Calculated properties

amorphous Ga-Zn-O with Ga:Zn = 2:1, Ga atom (bonded to 5 O; to 4 O without the defect; 3.70 Å from the defect) at interstitial H (charge -1; as a hydroxyl; nearest metals Ga at 2.4 Å, Zn at 2.5 Å, Zn at 2.7 Å, Ga at 3.2 Å and Ga at 3.2 Å); HSE06 on r2SCAN geometries (remark: such values missed their lab check; a learned potential made the glass; metals trap two of the electrons); ⁷¹Ga C_Q: -20.6 MHz
amorphous Ga-Zn oxide (Ga:Zn = 5:1), Ga atom (bonded to 4 O; 2.81 Å from the defect) at interstitial H (charge +1; as a hydroxyl; nearest metals Ga at 2.5 Å, Ga at 2.5 Å, Ga at 2.8 Å, Zn at 3.1 Å and Zn at 3.3 Å); r2SCAN (remark: such values missed their lab check; a learned potential made the glass); ⁷¹Ga C_Q: -7.4 MHz; quadrupolar asymmetry parameter ηQ: 0.50
Ga2O3 with an amorphous structure, Ga atom (bonded to 4 O; 3.69 Å from the defect) at an O vacancy with one H 2.5 Å away (charge -1; as H on metal; the missing O was bonded to 3 Ga; the metals nearest to the vacant site are Ga at 1.1 Å, Ga at 1.6 Å, Ga at 2.5 Å, Ga at 3.1 Å and Ga at 3.4 Å); LAK on r2SCAN geometries (remark: such values missed their lab check; a learned potential made the glass; metals trap two of the electrons); ⁷¹Ga C_Q: 31.8 MHz
amorphous InGaZnO4 (cooled at 3 K/ps), Ga atom (bonded to 5 O; 3.07 Å from the defect) at an O vacancy (charge +2; the missing O was bonded to 1 Ga and 2 Zn; nearest metals Zn at 2.1 Å, Ga at 2.1 Å, Zn at 2.9 Å, In at 2.9 Å and Ga at 3.1 Å); r2SCAN (remark: such values missed their lab check; a learned potential made the glass; includes a lasting rearrangement of the glass); ⁷¹Ga C_Q: -15.4 MHz; quadrupolar asymmetry parameter ηQ: 0.88
amorphous In-Ga-O with In:Ga = 2:1, Ga atom (bonded to 4 O; 3.99 Å from the defect) at interstitial H (charge -1; as H on metal; nearest metals Ga at 1.7 Å, In at 1.9 Å, In at 2.9 Å, In at 3.2 Å and Ga at 3.6 Å); LAK on r2SCAN geometries (remark: such values missed their lab check; a learned potential made the glass; usually not the lowest form at this charge); ⁷¹Ga C_Q: 13.2 MHz
amorphous In-Ga-O with In:Ga = 1:1, Ga atom (neighbours O at 1.86, 1.87, 2.00 and 2.03 Å; H at 1.65 Å; nearest metal In at 3.05 Å; 1.65 Å from the defect) at an O vacancy holding one H (charge +1; as H on metal; the missing O was bonded to 1 In and 2 Ga; nearest metals Ga at 1.9 Å, In at 2.2 Å, Ga at 2.4 Å, Ga at 2.9 Å and Ga at 3.5 Å); LAK on r2SCAN geometries (remark: such values missed their lab check; a learned potential made the glass); ⁷¹Ga C_Q: 19.5 MHz; quadrupolar asymmetry parameter ηQ: 0.77
amorphous Ga-Zn-O with Ga:Zn = 1:2, Ga atom (bonded to 4 O; 3.21 Å from the defect) at an O vacancy (charge 0; the missing O was bonded to 1 Ga and 2 Zn; nearest metals Ga at 1.5 Å, Zn at 1.5 Å, Zn at 2.1 Å, Ga at 3.2 Å and Zn at 3.4 Å); r2SCAN (remark: such values missed their lab check; a learned potential made the glass; the sign means little, as η is near 1); ⁷¹Ga C_Q: 18.9 MHz; quadrupolar asymmetry parameter ηQ: 0.96
amorphous In-Ga-O with In:Ga = 1:2, Ga atom (bonded to 5 O; to 4 O without the defect; 2.40 Å from the defect) at interstitial H (charge -1; as a hydroxyl; nearest metals Ga at 2.4 Å, Ga at 2.4 Å, Ga at 2.5 Å, In at 2.6 Å and Ga at 3.1 Å); HSE06 on r2SCAN geometries (remark: such values missed their lab check; a learned potential made the glass; metals trap two of the electrons, and in HSE06 such forms are almost never as stable as charge +1; includes a lasting rearrangement of the glass); ⁷¹Ga C_Q: -23.7 MHz